Computed values

TiMo3Te8 (space group Pm) | r2SCAN+D3(BJ) | near-Fermi-level density of states (DOS, window half-width ≈ 0.4 eV) 0.442 states/eV per atom
Ta2WS6, two-dimensional (2D) nanosheet | hybrid DFT (HSE06) | calculated VBM–CBM gap 0.00 eV
Co4HfZrSi3Ge (space group Amm2) | DFT (LDA) | mean atomic volume 13.1 Å^3/atom
Na2SeO4 (space group Fddd) | mBJ | electron effective mass m* 0.95 mₑ
MoSSe (space group P-3m1), two-dimensional (2D) nanosheet, 3 layers thick | rVV10 (remark: doubtful) | E_vac − E_VBM 4.70 eV
ordered PdGe0.5Si0.5 (space group P2_1), (1 0 0) surface plane, 14.8 Å thick layer | DFT (PBEsol) | near-Fermi-level density of states (DOS, window half-width ≈ 0.2 eV) 0.354 states/eV per atom
ordered HfSe0.75S0.25Te, two-dimensional (2D) nanosheet | DFT (PBE) | ΔHf -1.11 eV per atom
Mg4SnPbP4 (space group I-42m) | PW91 | mean atomic volume 21.9 Å^3/atom
ordered Cs0.5K0.5 (space group P4/mmm) | DFT (PBEsol) | mean atomic volume 86.3 Å^3/atom
TaPbPCl (space group P3m1) | DFT (LDA) | near-Fermi-level density of states (DOS, window half-width ≈ 0.2 eV) 0.355 states/eV per atom
Y4AgHg2In (space group R-3m) | r2SCAN+rVV10 | near-Fermi-level density of states (DOS, window half-width ≈ 0.2 eV) 0.745 states/eV per atom
CoPdNi (space group P3m1) | EAM (force field) | polycrystalline shear modulus in the Voigt-Reuss-Hill approximation 55.82 GPa | isotropic Young's modulus in the Voigt–Reuss–Hill (VRH) scheme 150.0 GPa | elastic stiffness coefficient c11 254.6 GPa | elastic stiffness coefficient c12 122.7 GPa | elastic stiffness coefficient c13 104.7 GPa | elastic stiffness coefficient c33 268.9 GPa
gray tin (Sn), substitutional B (B(Sn)), 1/32 substitution | LAK | near-Fermi-level density of states (DOS, window half-width ≈ 0.4 eV) 0.100 states/eV per atom
InBP2 (space group P3m1) | optB86b-vdW | near-Fermi-level density of states (DOS, window half-width ≈ 0.2 eV) 0.089 states/eV per atom
Ba2ZrNbO6 (space group P4/mmm) | DFT (PBE) | near-Fermi-level density of states (DOS, window half-width ≈ 0.4 eV) 0.239 states/eV per atom
ordered Ga0.25Al0.75As (space group Pm), neutral As monovacancy (V(As)) (site 7 of 8), 32-site supercell, all Δμ = 0 relative to the elemental phases | DFT (r2SCAN) (remark: doubtful: it includes the strain energy of another functional's geometry) | formation energy 4.59 eV
GaAlS3 (space group C2/m), (0 1 0) surface plane, 5.4 Å thick layer | DFT (PBEsol) (remark: doubtful: the cells may differ in a second way, such as a distortion that only some of them made, so their differences needn't come from the stated change) | calculated minimum direct band gap 1.838 eV
PbCdTe2 (space group R-3m) | DFT (PBE) | mean atomic volume 32.0 Å^3/atom
Cs2SiF6 (space group Fm-3m), (1 1 0) surface plane, 9.4 Å thick layer | vdW-DF2 | E_vac − E_CBM 1.56 eV
ordered Al0.6In0.2Ga0.2As (space group Pm) | DFT (PBEsol) | hole effective mass (harmonic mean over directions) 0.164 mₑ | alloy formation enthalpy from the Cm parent compounds In4GaAs5 and Al4GaAs5 5.652 meV/atom
AlBN2 (space group R3m), O replacing N (O(N)) (site 4 of 4), 1/16 substitution | MACE-MPA-0 (machine-learned potential) | energy of substitution -3.54 eV
Cd3Zn3S4Se2 (space group P3m1), neutral Cd vacancy (site 3 of 3), 36-atom cell | DFT (PBEsol) (remark: doubtful) | total magnetization of the cell 0.218 μ_B | largest atomic spin magnetic moment 0.031 μ_B
ordered KI0.5Cl0.5 (space group P4/mmm) | PBE0 | calculated VBM–CBM gap 6.09 eV
3R-MoSe2, two-dimensional (2D) nanosheet, 1L | HSE06@PBE (remark: doubtful: the step to a band edge, which was taken from another method's bands, may not hold here) | E_vac − E_VBM 5.47 eV